Computed values

We ran scalar-relativistic r²SCAN on an isolated pair of neutral Li and Sr atoms (lowest electronic state found, the interaction energy over the bare nuclei's repulsion) (remark: not checked against measurements) and found that its screening function φ(0.1 Å) is 0.484, its screening function φ(0.125 Å) is 0.419, its screening function φ(0.15 Å) is 0.364, its screening function φ(0.2 Å) is 0.280, its screening function φ(0.25 Å) is 0.224 and its screening function φ(0.3 Å) is 0.186.
We ran r2SCAN on a Ga atom (bonded to 4 O at 1.80 to 1.90 Å) (the higher in coupling of 2 such) in a-InGaZnO4 (low density, 5.53 g/cc) (pristine structure from quench run 1) (remark: such values missed their lab check; a learned potential made the glass) and found that its ⁷¹Ga quadrupole coupling C_Q (eQV_zz/h) is 20.8 MHz and its electric field gradient asymmetry parameter is 0.73.
When glide on (111) with slip vector 1/2[1-10] in Si (Fd-3m, no. 227) (on the shuffle plane) is calculated with HSE06 on r²SCAN geometries (remark: not checked against measurements; the cell has little or no gap), the γus (normal relaxation only) is 1927 mJ/m².
When SiH2Cl2 on an initially clean TiO2(101) surface, anatase polymorph (coverage 0.86 per nm², reacted: split into SiH2Cl (on O and Ti) and Cl (on Ti), 1 Si-Cl bond opened) is calculated with HSE06-D3//r²SCAN+rVV10 (remark: not checked against measurements; other products may be lower), the energy of reactive adsorption from the gas phase, negative for exothermic adsorption is -1.72 eV.
We ran HSE06 on a N interstitial defect in monoclinic HfO2 (charge 0, spin 1/2, about C1 symmetry, nucleus: Hf with 7 O at 2.09 to 2.29 Å and 1 N at 2.19 Å, 2.19 Å from the atom with the most spin) (remark: the isotropic part lacks core polarization) and found that its isotropic hyperfine coupling constant of ¹⁷⁷Hf is -10.9 MHz and its b(¹⁷⁷Hf) in A∥ = a + 2b is 0.73 MHz.
We ran r2SCAN on the (100) twin boundary in monoclinic ZrO2 and found that its r_max of interstitial sites (site centre to nearest nucleus) is 2.05 angstrom.
We ran B2GP-PLYP-D3(BJ)//ωB97X-D3(BJ) on electron-impact polar dissociation of BaS gas to S⁻ + Ba⁺ (remark: not checked against measurements) and found that its reaction threshold energy from thermochemistry at 0 K is 7.55 eV.
We ran ωB97X-D3(BJ) on the oxidative addition reaction RhCl(PF3) + SiH2Cl2 → RhH(SiHCl2)Cl(PF3) in the gas phase and found that its entropy change of the reaction at 298 K and 1 bar is -178.8 J/(mol K) and its zero-point energy difference (products minus reactants) is 4.6 kJ/mol.